Ti4Nb3Pd (Pmmm), neutral Ti_Nb center (8-fold site), 32-atom cell by r2SCAN -> mean outward shift of the defect site's first shell of neighbours 0.065 Å, largest shift of a host atom 0.185 Å
Ca4Rh2Zn3 (C2/m), (001) surface, 13.1 Å film by LDA -> theoretical band gap 0.00 eV
HfZr3S8 (R-3m), freestanding sheet, 2 layers by HSE06+D3 -> mean distance to the nearest neighbour 2.543 Å, height between the outermost atoms 9.008 Å, mean spacing of the layers 6.129 Å
Ta2O5 (Cmmm), Pd substituting for Ta, 8.33% Pd by r2SCAN -> net spin moment of the cell 1 μB, largest spin moment on one atom 0.313 μB
V5Al3 (C2/m), W_V center (next to 4 Al and 8 V), 1 in 20 by r2SCAN+SOC -> density of states within about 0.4 eV of the Fermi level 0.772 states/eV per atom
ErPdSb (F-43m) by OFR2 -> density of states within about 0.4 eV of the Fermi level 1.584 states/eV per atom, spin polarisation near the Fermi level -86.66 %, largest spin moment on one atom 2.718 μB
Y3NiGa3Si2 (P31m), neutral Y vacancy, 27-atom cell by r2SCAN -> density of states within about 0.4 eV of the Fermi level 0.380 states/eV per atom
(010) Sc3Hf2NbN6 surface (C2/m), 14.1 Å film by PBEsol -> density of states within about 0.2 eV of the Fermi level 0.405 states/eV per atom
InGa5N5As (Cm), neutral Cu_i center, 36-atom cell by SG4 -> density of states within about 0.4 eV of the Fermi level 0.102 states/eV per atom
(110) Mo2IrCo surface (P4/mmm), 3.8 Å film by PBEsol -> surface energy 3.19 J/m²
LaTiPt2Zn (I-4m2) by vdW-DF3-opt2 -> density of states within about 0.2 eV of the Fermi level 1.094 states/eV per atom
Ba4Bi2O (P21/m), neutral Ba vacancy (site 3 of 3), 28-atom cell by SOGGA (remark: doubtful: the moment doesn't fit the electron count, so bands are partly filled on this k-mesh) -> net spin moment of the cell 0.714 μB, largest spin moment on one atom 0.091 μB
(001) NaMoF6 surface (Fm-3m), 12.5 Å film by PBEsol -> surface energy 0.08 J/m²
(110) L21 TiNi2Sn surface, 6.4 Å film by HSE06 -> work function 4.37 eV
TiSn3S5Se3 (Pm) by r2SCAN+D3(BJ) -> lattice constant a 6.408 Å, lattice constant b 3.660 Å, lattice constant c 11.99 Å
In5Ga3Te4Se4 (P3m1), As_Se center (site 2 of 4), 1 in 12 by BLYP+D3(BJ) (remark: doubtful) -> net spin moment of the cell 0.419 μB, largest spin moment on one atom 0.120 μB
(100) Zr2Sn surface (Pnma), 8.9 Å film by HISS (remark: doubtful: it includes the strain energy of another functional's geometry) -> surface energy 1.83 J/m²
fergusonite yttrium niobate (C2/c), Ga_Nb center, 1 in 4 by LDA -> net spin moment of the cell 2 μB, largest spin moment on one atom 0.363 μB
MgZr3N (Pm-3m), neutral Va_Mg center, 35-atom cell by HSE06 -> density of states within about 0.4 eV of the Fermi level 0.452 states/eV per atom
V3W3N4 (P4mm), neutral Va_N center (site 1 of 4), 40-atom cell by r2SCAN -> mean outward shift of the defect site's first shell of neighbours -0.010 Å, largest shift of a host atom 0.149 Å
(10-10) HfAu2Al surface (P6_3/mmc), 3.8 Å film by WC -> work function 3.94 eV
NiSe (P42/mnm), (110) surface, 9.1 Å film by PBEsol -> surface energy 1.29 J/m²
ScIr2Ga4 (R-3m), Zn substituting for Ga (10-fold site), 1 in 16 by r2SCAN -> substitution energy 0.45 eV
Sr3Pd8Au (C2/m), neutral Va_Pd center (6-fold site), 36-atom cell, from the pure elements by r2SCAN+SOC (remark: doubtful: it includes the strain energy of another functional's geometry) -> formation energy 0.83 eV